First-principles data

Task: estimate the B2GP-PLYP-D3(BJ)//ωB97X-D3(BJ) result for the gas-phase EI fragmentation pathway CH3F + e⁻ → CH2F + H⁺ + 2e⁻ (remark: this method's mean absolute error is over its lab check's limit).
Answer: thermochemical threshold Eth(0 K) 17.77 eV

Q: What does r2SCAN-D4//ωB97X-D3(BJ) give for the gas-phase dissociative ionization e⁻ + ScCl2(NEtMe) → ScCl(NEtMe) + Cl⁺ + 2 e⁻ (remark: not checked against measurements)?
A: The thermochemical threshold Eth(0 K) is 18.35 eV.

Q: What does ωB97M-V//ωB97X-D3(BJ) give for the gas-phase dissociative ionization e⁻ + HfCl2(OEt) → HfCl(OEt) + Cl⁺ + 2 e⁻ (remark: not checked against measurements; the spin-orbit correction may lower a closed shell slightly too much)?
A: The thermochemical threshold Eth(0 K) is 18.01 eV.

Task: estimate the ωB97M-V//ωB97X-D3(BJ) result for the gas-phase EI fragmentation pathway BFCl2 + e⁻ → BFCl + Cl⁺ + 2e⁻ (remark: not checked against measurements).
Answer: thermochemical threshold Eth(0 K) 18.23 eV

Q: What does r2SCAN-D4//ωB97X-D3(BJ) give for the gas-phase EI fragmentation pathway Ti(NCO)4 + e⁻ → [Ti(NCO)3]⁺ + NCO + 2e⁻ (remark: not checked against measurements)?
A: The thermochemical threshold Eth(0 K) is 12.28 eV.

Task: estimate the B2GP-PLYP-D3(BJ)//ωB97X-D3(BJ) result for the gas-phase dissociative electron attachment e⁻ + SnHEt2 → SnEt2⁻ + H (remark: not checked against measurements).
Answer: thermochemical threshold Eth(0 K) 1.08 eV

Task: estimate the B2GP-PLYP-D3(BJ)//ωB97X-D3(BJ) result for dissociative electron capture by gaseous SiCl2I to give SiClI⁻ and atomic chlorine (remark: not checked against measurements).
Answer: thermochemical threshold Eth(0 K) 1.42 eV

Task: estimate the B2GP-PLYP-D3(BJ)//ωB97X-D3(BJ) result for the gas-phase EI fragmentation pathway RhH2Cl + e⁻ → RhH2 + Cl⁺ + 2e⁻ (remark: not checked against measurements; a species has a lower, rearranged form).
Answer: thermochemical threshold Eth(0 K) 16.03 eV

Q: What does CCSD(T)//ωB97X-D3(BJ) give for the gas-phase ion-pair formation e⁻ + TaOBr → TaBr⁺ + O⁻ + e⁻ (remark: not checked against measurements; a ground state's spin is unsure)?
A: The thermochemical threshold Eth(0 K) is 13.99 eV.

Q: What does B2GP-PLYP-D3(BJ)//ωB97X-D3(BJ) give for the gas-phase dissociative electron attachment e⁻ + SiMeBr → SiMe + Br⁻ (remark: not checked against measurements)?
A: The thermochemical threshold Eth(0 K) is 0.58 eV.

Q: What does B2GP-PLYP-D3(BJ)//ωB97X-D3(BJ) give for the gas-phase dissociative ionization e⁻ + SiMe3(dmp) → SiMe2(dmp) + CH3⁺ + 2 e⁻ (dmp: 3-dimethylaminopropyl) (remark: not checked against measurements)?
A: The thermochemical threshold Eth(0 K) is 13.58 eV.

Q: What does ωB97M-V//ωB97X-D3(BJ) give for the gas-phase dissociative ionization e⁻ + Sn(SMe)4 → Sn(SMe)3 + SMe⁺ + 2 e⁻ (remark: not checked against measurements)?
A: The thermochemical threshold Eth(0 K) is 12.01 eV.

Task: estimate the PBE0-D3(BJ)//ωB97X-D3(BJ) result for the gas-phase dissociative electron attachment e⁻ + CoCl2(NMe3) → CoCl(NMe3) + Cl⁻ (remark: not checked against measurements).
Answer: thermochemical threshold Eth(0 K) 0.32 eV

Q: What does ωB97M-V//ωB97X-D3(BJ) give for the process PdCl(g) + e⁻ → Pd(g) + Cl⁺(g) + 2e⁻ (remark: not checked against measurements)?
A: The thermochemical threshold Eth(0 K) is 15.79 eV.

Q: What does PBE0-D3(BJ)//ωB97X-D3(BJ) give for the gas-phase dissociative ionization e⁻ + Ge(dmamp) → Ge⁺ + dmamp + 2 e⁻ (dmamp: 1-dimethylamino-2-methyl-2-propoxo) (remark: not checked against measurements)?
A: The thermochemical threshold Eth(0 K) is 11.97 eV.

Q: What does PBE0-D3(BJ)//ωB97X-D3(BJ) give for the gas-phase dissociative ionization e⁻ + InMe2(dmp) → InMe2 + dmp⁺ (rearranged) + 2 e⁻ (dmp: 3-dimethylaminopropyl) (remark: not checked against measurements)?
A: The thermochemical threshold Eth(0 K) is 8.12 eV.

Q: What does CCSD(T)//ωB97X-D3(BJ) give for the gas-phase DI channel e⁻ + AlCl(PH3) → 2e⁻ + Al(PH3)⁺ + Cl (remark: not checked against measurements)?
A: The thermochemical threshold Eth(0 K) is 10.38 eV.

Q: What does r2SCAN-D4//ωB97X-D3(BJ) give for the gas-phase dissociative ionization e⁻ + GeEtCl3 → GeCl3 + C2H5⁺ + 2 e⁻ (remark: not checked against measurements)?
A: The thermochemical threshold Eth(0 K) is 11.22 eV.

Q: What does r2SCAN-D4//ωB97X-D3(BJ) give for the gas-phase ion-pair formation e⁻ + SiH2(thf) → SiH2⁻ + THF⁺ + e⁻ (thf: tetrahydrofuran) (remark: not checked against measurements)?
A: The thermochemical threshold Eth(0 K) is 8.57 eV.

Task: estimate the r2SCAN-D4//ωB97X-D3(BJ) result for the gas-phase EI fragmentation pathway TaFCl + e⁻ → TaCl + F⁺ + 2e⁻ (remark: not checked against measurements; includes a large, rough spin-orbit shift; a ground state's spin is unsure).
Answer: thermochemical threshold Eth(0 K) 24.51 eV

Task: estimate the r2SCAN-D4//ωB97X-D3(BJ) result for the gas-phase dissociative electron attachment e⁻ + ZnMe(NC4H8) → ZnMe + NC4H8⁻ (ligand: pyrrolidino) (remark: not checked against measurements).
Answer: thermochemical threshold Eth(0 K) 2.25 eV

Q: What does B2GP-PLYP-D3(BJ)//ωB97X-D3(BJ) give for the gas-phase dissociative ionization e⁻ + InMeF → InMe + F⁺ + 2 e⁻ (remark: not checked against measurements)?
A: The thermochemical threshold Eth(0 K) is 20.97 eV.

Q: What does B2GP-PLYP-D3(BJ)//ωB97X-D3(BJ) give for dissociative electron ionisation of isolated BH2(NH2) (products: BH2, NH2⁺, 2 e⁻) (remark: not checked against measurements)?
A: The thermochemical threshold Eth(0 K) is 17.04 eV.

Task: estimate the B2GP-PLYP-D3(BJ)//ωB97X-D3(BJ) result for the gas-phase dissociative ionization e⁻ + CH3C≡CH → CH3CC⁺ (rearranged) + H + 2 e⁻ (parent molecule: propyne) (remark: this method's mean absolute error is over its lab check's limit).
Answer: thermochemical threshold Eth(0 K) 14.35 eV